Within DFT (PBEsol), the band of the O-H stretch of OH bonded to Si (the higher in wavenumber of 2 such; one mode per cell) at the reacting site after the step Y-O-H* + HfCl4 → Y-O-HfCl3* + HCl (earlier: YCp3 binds at O-H and loses Cp as CpH, then H2O replaces the grafted group's Cp with OH, releasing CpH (twice)) on α-cristobalite SiO2(101) surface with 4.9 single silanol groups per nm² (supercell cross-section 1.6 nm²) (remark: not checked against measurements; another conformer than in r2SCAN+rVV10; one OH had gained or lost an atom beforehand, which the equation doesn't show; the product may have lower forms; rough, from few k-points) is found to have an integrated IR absorption intensity per cell, summed over both in-plane polarisations of 11 km/mol.

The band of the antisymmetric Hf-Cl stretch of Cl bonded to Hf (mixed with the motion of the slab's own bonds; one mode per cell) at the reacting site after the step N-H* + HfCl4 → N-HfCl3* + HCl on (2×1)-reconstructed Si(100) surface with each dimer capped by one NH2 and one H and all NH2 on the same side of the row (supercell cross-section 1.2 nm²) was studied in DFT (PBEsol) (remark: not checked against measurements; the product may have lower forms; less sure, as it couples to atoms that were held), where its absolute IR intensity A per cell (E-field perpendicular to the surface) equals 1.3 km/mol.

Within rev-vdW-DF2, the band of the antisymmetric Mo-F stretch of F bonded to Mo (mixed with the torsion of NH2 bonded to Si; one mode per cell) at the reacting site after the step N-MoF5* + NH3 → N-MoF4(NH2)* + HF (earlier: MoF6 binds at N-H and loses F as HF; one surface proton had also moved) on β-Si3N4(0001) functionalized with NH2 at 6.0/nm² and NH at 6.0/nm² (supercell cross-section 1.5 nm²) (remark: not checked against measurements; the product may have lower forms; less sure, as it couples to atoms that were held) is found to have an absolute IR intensity A per cell (E-field perpendicular to the surface) of 1.5 km/mol.